Computed values

Q: What does PBEsol on HSE06 bands + spin-orbit coupling give for InGaP2 in P3m1 (at 1 GPa)?
A: The electron mobility at 300 K (mean over directions) is 2159 cm²/(V s), the electron mobility at 300 K (in the basal plane) is 2400 cm²/(V s), the electron mobility at 300 K (along c) is 1675 cm²/(V s), the hole mobility at 300 K (mean over directions) is 184.6 cm²/(V s), the hole mobility at 300 K (in the basal plane) is 218.5 cm²/(V s) and the hole mobility at 300 K (along c) is 116.7 cm²/(V s).
In experiments on Ga0.5In0.5P (alloy, F-43m), the electron mobility is 3000 cm²/(V s) (2e+15 carriers per cm³, 300 K, undoped, n-type) and the hole mobility is 40 cm²/(V s) (1e+18 carriers per cm³, 300 K, p-type, Zn-doped).

Task: estimate the HSEsol result for Li₂CuAs in P6₃/mmc.
Answer: volume 14.6 Å³ per atom